Relaxed structures from a DFT study of these cases:
- B on Si's site with added H near the interface of pseudomorphic Si0.75Ge0.25 on Si(001)
- B on Si's site near the interface of pseudomorphic Si0.75Ge0.25 on Si(001)

They can include metastable forms and reference structures, such as a clean host or a free molecule. Learned potentials proposed many of the starting structures, and made any amorphous part.

A periodic cell (BGe30HSi209, charge -1, net moment 1 μB), relaxed in r2SCAN:
241
Lattice="12.174 0 0 0 12.174 0 0 0 32.9198" pbc="T T T"
Si 7.914 0.601 0.669
Si 11.562 1.854 0.677
Si 3.036 3.032 0.694
Si 6.676 4.285 0.669
Ge 10.338 5.479 0.695
Si 1.828 6.685 0.696
Si 5.467 7.926 0.69
Ge 9.12 9.135 0.696
Ge 0.628 10.309 0.676
Si 4.27 11.563 0.697
Si 2.406 4.85 2.05
Si 6.103 6.107 2.04
Ge 0.012 0.026 2.075
Si 3.659 1.215 2.066
Ge 7.308 2.444 2.068
Si 10.965 3.636 2.089
Si 9.749 7.311 2.107
Si 1.229 8.481 2.097
Si 4.856 9.739 2.075
Si 8.473 10.98 2.073
Si 0.6 4.276 3.449
Ge 4.248 5.497 3.429
Si 7.909 6.71 3.427
Si 1.863 0.61 3.457
Si 5.468 1.798 3.451
Si 9.161 3.03 3.465
Si 11.579 7.896 3.467
Si 3.039 9.136 3.458
Si 6.671 10.354 3.451
Ge 10.306 11.569 3.487
Si 6.088 0.004 4.833
Ge 8.531 4.878 4.846
Si 0.003 6.078 4.85
Si 3.612 7.319 4.835
Si 7.295 8.517 4.784
Si 10.972 9.711 4.823
Si 2.465 10.975 4.819
Si 9.72 1.245 4.886
Ge 1.209 2.436 4.861
Ge 4.869 3.627 4.87
Si 7.887 0.641 6.219
Si 10.381 5.465 6.248
Si 1.822 6.683 6.222
Ge 5.48 7.885 6.202
Ge 9.134 9.081 6.199
Ge 0.619 10.368 6.22
Si 4.261 11.615 6.198
Si 11.534 1.826 6.266
Si 3.03 3.05 6.279
Si 6.707 4.253 6.259
Si -0.001 0.029 7.642
Si 3.656 1.226 7.619
Si 7.303 2.44 7.62
Si 10.958 3.651 7.638
Si 2.429 4.878 7.623
Si 6.081 6.054 7.624
Si 9.722 7.25 7.618
Si 1.209 8.499 7.583
Ge 4.882 9.786 7.599
Ge 8.537 10.976 7.614
Si 1.833 0.63 8.992
Si 5.477 1.854 8.983
Si 9.125 3.032 8.999
Si 0.613 4.266 9.004
Si 4.262 5.446 8.991
Si 7.905 6.65 8.978
Ge 11.555 7.915 9.005
Ge 3.006 9.144 9.002
Si 6.71 10.355 9.004
Si 10.375 11.576 9.025
Ge 6.117 0.027 10.382
Si 9.732 1.214 10.374
Si 1.252 2.453 10.366
Si 4.867 3.645 10.387
Si 8.487 4.845 10.361
Si 0.025 6.076 10.389
Ge 3.659 7.269 10.412
Ge 7.314 8.504 10.383
Si 10.953 9.762 10.415
Si 2.379 10.987 10.379
Ge 10.321 5.509 11.744
Si 7.951 0.629 11.795
Ge 11.589 1.8 11.755
Si 3.046 3.054 11.767
Si 6.688 4.257 11.761
Si 1.809 6.673 11.799
Si 5.498 7.873 11.802
Si 9.138 9.162 11.787
Si 0.607 10.344 11.775
Ge 4.222 11.579 11.77
Si 7.321 2.454 13.139
Si 1.239 8.525 13.133
Si 3.614 1.241 13.16
Ge 10.954 3.661 13.19
Si 2.447 4.864 13.159
Si 6.093 6.061 13.17
Si 9.699 7.338 13.15
Ge 4.88 9.712 13.192
Si 8.531 10.973 13.166
Si 0.011 12.137 13.172
Si 1.828 0.575 14.531
Ge 5.479 1.829 14.543
Si 0.648 4.258 14.536
Si 4.261 5.474 14.542
Si 7.906 6.704 14.538
Ge 11.555 7.947 14.521
Si 10.356 11.561 14.533
Si 9.09 3.075 14.554
Si 3.02 9.105 14.562
Si 6.731 10.359 14.562
Ge 9.724 1.227 15.93
Ge 1.23 2.418 15.934
Si 4.866 3.676 15.943
Si 8.507 4.893 15.925
Ge 0.021 6.074 15.941
Si 3.656 7.294 15.92
Si 7.313 8.524 15.917
Si 10.95 9.773 15.937
Si 2.433 10.942 15.915
Si 6.09 12.151 15.942
Si 7.889 0.592 17.325
Si 11.563 1.836 17.34
Si 3.071 3.045 17.328
Si 6.688 4.284 17.3
Si 10.327 5.468 17.306
Si 1.862 6.705 17.325
Si 5.481 7.92 17.28
Si 9.132 9.132 17.291
Si 0.611 10.356 17.294
Si 4.253 11.554 17.288
Si 3.649 1.196 18.674
Si 7.298 2.445 18.653
Si 10.958 3.669 18.687
Si 2.442 4.87 18.681
Si 6.067 6.104 18.671
Si 9.745 7.308 18.654
Si 1.227 8.533 18.67
Si 4.864 9.736 18.655
Si 8.533 10.944 18.679
Si 0.003 12.172 18.673
Si 5.477 1.835 20.018
Si 9.126 3.039 20.023
Si 7.914 6.699 20.009
Si 11.567 7.912 20.025
Si 3.051 9.141 20.04
Si 6.693 10.344 20.018
Si 10.371 11.541 20.047
Si 1.821 0.581 20.053
Si 0.615 4.291 20.051
Si 4.238 5.51 20.058
Si 6.096 0.011 21.371
Si 9.746 1.209 21.377
Si 1.217 2.436 21.376
Si 4.864 3.663 21.378
Si 8.523 4.872 21.373
Si 0.035 6.128 21.427
Si 3.598 7.328 21.443
Si 7.317 8.52 21.375
Si 11.009 9.725 21.426
Si 2.405 10.92 21.443
Si 7.921 0.6 22.734
Si 11.579 1.79 22.736
Si 3.025 3.093 22.735
Si 6.698 4.262 22.731
Si 10.355 5.477 22.727
Si 5.493 7.909 22.719
Si 9.145 9.116 22.73
Si 4.262 11.604 22.72
Si 1.743 6.908 22.892
Si 0.667 10.138 22.891
H 3.298 9.218 23.539
Si 3.64 1.252 24.083
Si 7.308 2.432 24.085
Si 10.97 3.638 24.082
Si 2.408 4.947 24.07
Si 6.105 6.093 24.089
Si 9.793 7.311 24.1
B 1.157 8.508 24.101
Si 4.798 9.729 24.05
Si 8.517 10.941 24.088
Si 0.012 12.104 24.07
Si 11.732 7.97 25.303
Si 2.775 9.047 25.292
Si 1.813 0.61 25.432
Si 5.475 1.831 25.44
Si 9.137 3.043 25.441
Si 0.615 4.273 25.444
Si 4.258 5.484 25.43
Si 7.944 6.703 25.437
Si 10.349 11.559 25.444
Si 6.681 10.342 25.453
Si 3.618 7.337 26.731
Si 10.981 9.703 26.75
Si 2.423 10.919 26.733
Si 6.082 0 26.797
Si 9.738 1.214 26.8
Si 1.214 2.438 26.794
Si 4.867 3.659 26.794
Si 8.524 4.871 26.799
Si -0.001 6.134 26.75
Si 7.309 8.519 26.797
Si 10.36 5.497 28.133
Si 1.825 6.696 28.129
Si 5.45 7.923 28.112
Si 9.152 9.126 28.132
Si 0.605 10.352 28.129
Si 4.24 11.539 28.12
Si 7.907 0.61 28.155
Si 11.566 1.832 28.158
Si 3.043 3.043 28.152
Si 6.691 4.262 28.154
Si 3.644 1.201 29.495
Si 7.297 2.434 29.518
Si 10.958 3.669 29.509
Si 2.432 4.876 29.504
Si 6.06 6.097 29.491
Si 9.734 7.304 29.506
Si 1.222 8.526 29.493
Si 4.868 9.733 29.496
Si 8.53 10.952 29.502
Si 0.003 12.172 29.506
Si 1.825 0.606 30.873
Si 5.466 1.817 30.873
Si 9.127 3.049 30.87
Si 0.615 4.267 30.873
Si 4.251 5.481 30.876
Si 7.891 6.703 30.853
Si 11.568 7.91 30.855
Si 3.049 9.124 30.864
Si 6.694 10.346 30.858
Si 10.351 11.574 30.867
Si 9.742 1.223 32.239
Si 1.218 2.437 32.236
Si 4.852 3.649 32.238
Si 8.488 4.873 32.215
Si 0.018 6.101 32.229
Si 3.646 7.305 32.248
Si 7.273 8.517 32.222
Si 10.954 9.736 32.203
Si 2.472 10.958 32.222
Si 6.088 12.167 32.236

A periodic cell (BGe30HSi209), relaxed in r2SCAN:
241
Lattice="12.174 0 0 0 12.174 0 0 0 32.9198" pbc="T T T"
Si 7.913 0.607 0.684
Si 11.561 1.859 0.693
Si 3.036 3.039 0.712
Si 6.678 4.29 0.687
Ge 10.337 5.481 0.71
Si 1.827 6.69 0.71
Si 5.469 7.93 0.705
Ge 9.119 9.139 0.712
Ge 0.627 10.314 0.691
Si 4.269 11.569 0.714
Ge 0.011 0.03 2.088
Si 3.658 1.22 2.08
Ge 7.307 2.448 2.083
Si 10.964 3.639 2.104
Si 2.405 4.856 2.064
Si 6.104 6.112 2.055
Si 9.748 7.313 2.119
Si 1.229 8.485 2.109
Si 4.857 9.742 2.088
Si 8.472 10.984 2.085
Ge 4.248 5.5 3.441
Si 7.91 6.712 3.439
Si 1.862 0.613 3.468
Si 5.468 1.8 3.463
Si 9.161 3.032 3.478
Si 0.6 4.278 3.461
Si 11.579 7.897 3.477
Si 3.04 9.138 3.468
Si 6.671 10.356 3.462
Ge 10.306 11.57 3.497
Si 6.088 0.005 4.842
Si 3.612 7.321 4.844
Si 7.295 8.519 4.793
Si 10.972 9.712 4.831
Si 2.465 10.976 4.827
Si 9.72 1.245 4.895
Ge 1.208 2.437 4.87
Ge 4.868 3.628 4.879
Ge 8.531 4.88 4.856
Si 0.003 6.079 4.859
Si 7.888 0.64 6.226
Si 1.822 6.682 6.228
Ge 5.48 7.884 6.208
Ge 9.135 9.08 6.206
Ge 0.619 10.367 6.226
Si 4.261 11.614 6.204
Si 11.535 1.825 6.273
Si 3.03 3.049 6.286
Si 6.707 4.252 6.266
Si 10.382 5.464 6.255
Si -0.001 0.026 7.646
Si 3.656 1.224 7.623
Si 7.303 2.438 7.624
Si 10.958 3.649 7.643
Si 2.429 4.877 7.628
Si 6.08 6.052 7.629
Si 9.722 7.248 7.623
Si 1.209 8.498 7.587
Ge 4.882 9.784 7.604
Ge 8.538 10.974 7.618
Si 1.834 0.626 8.994
Si 5.477 1.851 8.985
Si 9.126 3.028 9.001
Si 0.614 4.263 9.006
Si 4.262 5.442 8.994
Si 7.905 6.646 8.98
Ge 11.556 7.912 9.006
Ge 3.007 9.14 9.004
Si 6.711 10.351 9.006
Si 10.376 11.572 9.027
Ge 6.118 0.023 10.381
Si 9.733 1.208 10.373
Si 1.255 2.448 10.365
Si 4.868 3.642 10.387
Si 8.487 4.84 10.361
Si 0.026 6.072 10.39
Ge 3.659 7.265 10.413
Ge 7.314 8.499 10.382
Si 10.953 9.757 10.414
Si 2.38 10.982 10.378
Ge 11.592 1.791 11.75
Ge 10.322 5.502 11.741
Si 7.952 0.622 11.792
Si 3.048 3.047 11.766
Si 6.689 4.251 11.76
Si 1.81 6.667 11.798
Si 5.499 7.867 11.8
Si 9.138 9.154 11.783
Si 0.609 10.336 11.772
Ge 4.224 11.572 11.767
Si 7.324 2.447 13.134
Si 9.698 7.331 13.146
Si 1.24 8.518 13.13
Si 3.616 1.232 13.155
Ge 10.958 3.651 13.181
Si 2.448 4.857 13.156
Si 6.095 6.055 13.166
Ge 4.881 9.706 13.188
Si 8.53 10.964 13.158
Si 0.012 12.128 13.166
Si 1.83 0.564 14.522
Ge 5.483 1.818 14.535
Si 9.098 3.063 14.544
Si 0.648 4.248 14.529
Si 4.264 5.465 14.536
Si 7.906 6.696 14.534
Ge 11.555 7.938 14.515
Si 10.355 11.546 14.522
Si 3.021 9.098 14.556
Si 6.732 10.351 14.557
Ge 9.721 1.209 15.915
Ge 1.23 2.405 15.923
Si 4.872 3.664 15.931
Si 8.517 4.881 15.912
Ge 0.018 6.064 15.932
Si 3.66 7.285 15.911
Si 7.314 8.517 15.912
Si 10.948 9.762 15.929
Si 2.434 10.933 15.908
Si 6.093 12.143 15.937
Si 7.893 0.58 17.32
Si 11.56 1.81 17.318
Si 3.075 3.027 17.31
Si 6.703 4.26 17.28
Si 10.328 5.461 17.302
Si 1.863 6.692 17.309
Si 5.483 7.912 17.273
Si 9.132 9.123 17.286
Si 0.609 10.348 17.282
Si 4.254 11.545 17.279
Si 6.1 6.086 18.637
Si 1.225 8.521 18.648
Si 4.869 9.73 18.649
Si 3.654 1.187 18.667
Si 7.303 2.431 18.651
Si 10.943 3.637 18.656
Si 2.447 4.854 18.655
Si 9.741 7.302 18.655
Si 8.534 10.933 18.677
Si 0.001 12.157 18.667
Si 1.824 0.567 20.038
Si 5.484 1.811 20.015
Si 9.126 3.03 20.023
Si 0.613 4.229 19.997
Si 4.282 5.454 20
Si 7.913 6.696 20.017
Si 11.57 7.923 20.013
Si 3.037 9.141 20.017
Si 6.694 10.336 20.017
Si 10.37 11.534 20.045
Si 12.139 6.059 21.336
Si 3.7 7.306 21.338
Si 9.74 1.201 21.379
Si 1.216 2.413 21.373
Si 4.881 3.639 21.375
Si 8.524 4.867 21.376
Si 7.302 8.518 21.383
Si 11.002 9.723 21.436
Si 2.405 10.918 21.437
Si 6.09 12.164 21.378
Si 1.896 6.492 22.584
Si 7.913 0.598 22.739
Si 11.567 1.807 22.737
Si 3.051 3.016 22.722
Si 6.702 4.258 22.738
Si 10.345 5.479 22.749
Si 9.132 9.124 22.737
Si 4.261 11.554 22.733
Si 5.48 7.919 22.753
Si 0.646 10.228 22.892
H 1.474 7.742 23.507
Si 3.648 1.201 24.099
Si 7.306 2.429 24.095
Si 10.962 3.643 24.093
Si 2.46 4.822 24.119
Si 6.113 6.092 24.096
Si 9.808 7.335 24.108
Si 4.795 9.724 24.11
Si 8.502 10.944 24.102
Si 12.167 12.154 24.103
B 1.131 8.777 24.281
Si 7.954 6.713 25.448
Si 11.713 8.023 25.365
Si 2.858 9.129 25.363
Si 6.654 10.337 25.448
Si 1.809 0.622 25.462
Si 5.473 1.83 25.452
Si 9.13 3.049 25.455
Si 0.599 4.281 25.461
Si 4.278 5.501 25.458
Si 10.33 11.574 25.463
Si 6.077 0 26.811
Si 9.732 1.228 26.82
Si 1.214 2.454 26.818
Si 4.868 3.661 26.811
Si 8.524 4.879 26.81
Si 0.012 6.157 26.768
Si 3.603 7.351 26.762
Si 7.301 8.526 26.807
Si 10.964 9.745 26.802
Si 2.418 10.957 26.8
Si 10.363 5.507 28.14
Si 5.449 7.923 28.132
Si 7.902 0.614 28.171
Si 11.563 1.841 28.177
Si 3.044 3.055 28.175
Si 6.693 4.269 28.169
Si 1.826 6.705 28.164
Si 9.133 9.137 28.16
Si 0.601 10.367 28.174
Si 4.247 11.564 28.162
Si 0.001 0.015 29.537
Si 3.647 1.222 29.528
Si 7.294 2.44 29.532
Si 10.959 3.68 29.522
Si 2.434 4.884 29.53
Si 6.061 6.1 29.51
Si 9.732 7.31 29.519
Si 1.217 8.534 29.524
Si 4.868 9.739 29.516
Si 8.523 10.964 29.526
Si 1.826 0.618 30.898
Si 5.469 1.831 30.898
Si 9.126 3.056 30.881
Si 0.613 4.274 30.891
Si 4.253 5.488 30.897
Si 7.892 6.706 30.869
Si 11.561 7.916 30.875
Si 3.05 9.131 30.886
Si 6.69 10.352 30.881
Si 10.347 11.582 30.888
Si 8.487 4.877 32.23
Si 0.015 6.106 32.245
Si 7.274 8.521 32.238
Si 10.951 9.742 32.221
Si 2.472 10.965 32.241
Si 6.085 0 32.254
Si 9.74 1.232 32.255
Si 1.217 2.446 32.256
Si 4.853 3.659 32.261
Si 3.647 7.311 32.266

A periodic cell (BGe30HSi209), relaxed in r2SCAN:
241
Lattice="12.174 0 0 0 12.174 0 0 0 32.9198" pbc="T T T"
Si 7.924 0.606 0.683
Si 11.568 1.856 0.689
Si 3.042 3.034 0.708
Si 6.687 4.291 0.688
Ge 10.351 5.478 0.715
Si 1.835 6.686 0.709
Si 5.477 7.928 0.704
Ge 9.129 9.138 0.714
Ge 0.634 10.311 0.69
Si 4.279 11.566 0.71
Ge 0.016 0.028 2.086
Si 3.664 1.216 2.077
Ge 7.314 2.447 2.081
Si 10.973 3.634 2.105
Si 2.411 4.851 2.061
Si 6.111 6.111 2.056
Si 9.755 7.311 2.12
Si 1.234 8.482 2.108
Si 4.862 9.74 2.086
Si 8.479 10.983 2.085
Ge 4.253 5.498 3.438
Si 7.915 6.713 3.439
Si 1.867 0.611 3.466
Si 5.473 1.8 3.461
Si 9.165 3.032 3.477
Si 0.606 4.276 3.461
Si 11.584 7.897 3.478
Si 3.044 9.137 3.466
Si 6.676 10.356 3.46
Ge 10.311 11.57 3.497
Si 6.089 0.005 4.84
Si 3.614 7.32 4.842
Si 7.298 8.519 4.792
Si 10.975 9.711 4.831
Si 2.467 10.975 4.826
Si 9.722 1.245 4.894
Ge 1.212 2.435 4.869
Ge 4.871 3.627 4.877
Ge 8.534 4.88 4.855
Si 0.006 6.078 4.858
Si 7.888 0.641 6.225
Si 1.824 6.684 6.227
Ge 5.481 7.886 6.207
Ge 9.136 9.082 6.206
Ge 0.621 10.368 6.225
Si 4.262 11.615 6.203
Si 11.536 1.826 6.271
Si 3.031 3.05 6.285
Si 6.708 4.254 6.264
Si 10.383 5.466 6.254
Si 12.172 0.028 7.645
Si 3.654 1.225 7.622
Si 7.302 2.439 7.623
Si 10.957 3.651 7.641
Si 2.428 4.877 7.626
Si 6.079 6.054 7.627
Si 9.721 7.25 7.622
Si 1.208 8.499 7.586
Ge 4.88 9.785 7.602
Ge 8.536 10.976 7.617
Si 1.831 0.63 8.993
Si 5.474 1.853 8.984
Si 9.123 3.031 9
Si 0.611 4.266 9.005
Si 4.26 5.445 8.992
Si 7.902 6.649 8.979
Ge 11.553 7.915 9.006
Ge 3.004 9.143 9.003
Si 6.707 10.354 9.005
Si 10.373 11.575 9.027
Ge 6.112 0.025 10.38
Si 9.727 1.212 10.372
Si 1.247 2.452 10.364
Si 4.862 3.644 10.385
Si 8.482 4.843 10.359
Si 0.021 6.075 10.389
Ge 3.654 7.267 10.411
Ge 7.309 8.502 10.381
Si 10.948 9.761 10.414
Si 2.374 10.985 10.377
Ge 10.316 5.507 11.74
Si 7.945 0.627 11.791
Ge 11.583 1.798 11.751
Si 3.04 3.053 11.763
Si 6.683 4.255 11.758
Si 1.804 6.672 11.796
Si 5.492 7.871 11.798
Si 9.132 9.159 11.783
Si 0.602 10.342 11.772
Ge 4.216 11.578 11.766
Si 7.314 2.451 13.132
Si 9.691 7.334 13.145
Si 1.231 8.523 13.128
Si 3.606 1.239 13.153
Ge 10.947 3.658 13.184
Si 2.439 4.862 13.154
Si 6.085 6.058 13.164
Ge 4.871 9.71 13.185
Si 8.522 10.97 13.158
Si 0.003 12.135 13.167
Si 1.82 0.573 14.523
Ge 5.469 1.828 14.532
Si 9.082 3.07 14.546
Si 0.639 4.255 14.528
Si 4.253 5.471 14.535
Si 7.896 6.699 14.531
Ge 11.546 7.944 14.514
Si 10.346 11.556 14.523
Si 3.011 9.103 14.555
Si 6.721 10.356 14.553
Ge 9.712 1.22 15.918
Ge 1.221 2.415 15.925
Si 4.858 3.672 15.933
Si 8.495 4.886 15.916
Ge 0.008 6.07 15.932
Si 3.646 7.29 15.91
Si 7.301 8.521 15.905
Si 10.937 9.77 15.927
Si 2.421 10.939 15.905
Si 6.076 12.149 15.928
Si 7.872 0.591 17.309
Si 11.551 1.827 17.324
Si 3.062 3.042 17.317
Si 6.677 4.276 17.292
Si 10.313 5.462 17.294
Si 1.851 6.698 17.311
Si 5.471 7.915 17.268
Si 9.117 9.128 17.277
Si 0.598 10.354 17.281
Si 4.241 11.552 17.275
Si 7.285 2.437 18.647
Si 9.723 7.302 18.637
Si 1.209 8.527 18.649
Si 4.853 9.733 18.638
Si 3.641 1.194 18.663
Si 10.94 3.656 18.668
Si 2.432 4.866 18.669
Si 6.058 6.1 18.659
Si 8.51 10.943 18.658
Si 12.166 12.168 18.663
Si 1.814 0.583 20.039
Si 5.465 1.827 20.014
Si 9.113 3.032 20.013
Si 0.6 4.267 20.023
Si 4.233 5.5 20.044
Si 7.897 6.697 20.004
Si 11.547 7.903 19.997
Si 3.035 9.134 20.012
Si 6.676 10.342 20.005
Si 10.343 11.548 20.018
Si 9.733 1.205 21.37
Si 1.208 2.431 21.371
Si 4.854 3.658 21.373
Si 8.506 4.864 21.362
Si 12.167 6.098 21.379
Si 3.581 7.322 21.413
Si 7.282 8.518 21.365
Si 10.955 9.719 21.376
Si 2.39 10.912 21.413
Si 6.076 12.172 21.367
Si 7.906 0.6 22.729
Si 11.571 1.784 22.731
Si 3.019 3.086 22.731
Si 6.686 4.259 22.727
Si 10.337 5.461 22.715
Si 5.456 7.905 22.721
Si 9.116 9.114 22.718
Si 4.235 11.586 22.721
Si 1.715 6.847 22.814
Si 0.609 10.164 22.811
B 0.961 8.439 23.898
Si 3.643 1.247 24.084
Si 7.306 2.433 24.085
Si 10.964 3.632 24.079
Si 2.398 4.941 24.071
Si 6.093 6.093 24.087
Si 9.756 7.297 24.075
Si 4.917 9.768 24.061
Si 8.538 10.951 24.084
Si 0.013 12.1 24.069
H 1.995 8.792 24.669
Si 11.681 7.951 25.284
Si 1.817 0.615 25.428
Si 5.478 1.832 25.443
Si 9.135 3.041 25.442
Si 0.61 4.266 25.442
Si 4.257 5.476 25.427
Si 7.93 6.696 25.44
Si 10.36 11.566 25.45
Si 6.723 10.356 25.459
Si 3.247 9.204 25.596
Si 0.008 6.134 26.743
Si 10.997 9.707 26.744
Si 6.095 0.01 26.807
Si 9.746 1.22 26.806
Si 1.217 2.439 26.8
Si 4.87 3.658 26.801
Si 8.529 4.87 26.802
Si 3.679 7.27 26.839
Si 7.326 8.518 26.805
Si 2.434 11.009 26.842
Si 10.369 5.501 28.134
Si 9.171 9.126 28.14
Si 7.922 0.613 28.167
Si 11.571 1.835 28.166
Si 3.047 3.046 28.16
Si 6.7 4.262 28.162
Si 1.813 6.701 28.158
Si 5.51 7.915 28.178
Si 0.602 10.342 28.16
Si 4.284 11.58 28.187
Si 0.008 0.003 29.52
Si 3.66 1.234 29.539
Si 7.306 2.437 29.528
Si 10.968 3.673 29.515
Si 2.438 4.876 29.518
Si 6.093 6.079 29.534
Si 9.746 7.303 29.515
Si 1.229 8.528 29.526
Si 4.884 9.738 29.529
Si 8.543 10.953 29.51
Si 1.832 0.61 30.889
Si 5.486 1.834 30.903
Si 9.137 3.053 30.878
Si 0.62 4.269 30.886
Si 4.259 5.482 30.892
Si 7.918 6.7 30.881
Si 11.57 7.91 30.875
Si 3.06 9.127 30.889
Si 6.714 10.35 30.88
Si 10.358 11.575 30.881
Si 9.75 1.227 32.248
Si 1.223 2.44 32.249
Si 8.505 4.87 32.237
Si 0.025 6.1 32.244
Si 7.286 8.517 32.241
Si 10.96 9.738 32.219
Si 2.479 10.963 32.239
Si 4.862 3.659 32.263
Si 3.656 7.305 32.265
Si 6.099 12.172 32.252
